First-principles data

Task: estimate the r2SCAN result for SrAlGeH (space group P3m1) (+1% biaxial strain in the (10-10) plane).
Answer: lowest optical phonon at the zone centre (negative if imaginary) 117.6 cm⁻¹